Computed values

Compound	Symmetry	Case	Functional	Remark	Dipolar hyperfine constant T(¹⁸³W) (A∥ = A_iso + 2T) [MHz]
monoclinic HfO₂	P2₁/c, no. 14	nearest-neighbor Si_{Hf}–W_{Hf} pair, charge -1, spin 1/2, about C1 symmetry, nucleus: W with 7 O at 2.04 to 2.18 Å, part of the defect and with the most spin	HSE06 hybrid DFT	transition-metal guests' couplings missed their lab check; may be spin-contaminated; the orbital term is left out, and may be large; the isotropic part lacks core polarization; in a test radical the isotropic part was over 25% off the all-electron value	-18.5
HfZrO₄	Pc, no. 7	nearest-neighbor Ga_{Hf}–W_{Hf} pair, polar orthorhombic phase, Hf and Zr in alternate (001) planes, charge 0, spin 1/2, about C1 symmetry, nucleus: W with 7 O at 1.89 to 2.28 Å, part of the defect and with the most spin	DD-PBE0 on HSE06 geometries	transition-metal guests' couplings missed their lab check; the orbital term is left out, and may be large; the isotropic part lacks core polarization	-35.6
tetragonal SrTiO₃	-	W_{Ti} defect, charge +1, spin 1/2, about C1 symmetry, nucleus: W with 6 O at 1.88 to 1.97 Å, part of the defect and with the most spin	r2SCAN on HSE06 geometries	transition-metal guests' couplings missed their lab check; some of the distortion may be the host's own; the orbital term is left out, and may be large; the isotropic part lacks core polarization; in a test radical the isotropic part was over 25% off the all-electron value	-12.7
wurtzite GaN	-	W_{Ga} defect, charge +1, spin 1, about C3v symmetry, nucleus: W with 4 N at 1.98 to 2.03 Å, part of the defect and with the most spin	DD-PBE0 on HSE06 geometries	transition-metal guests' couplings missed their lab check; the orbital term is left out, and may be large; the isotropic part lacks core polarization	5.21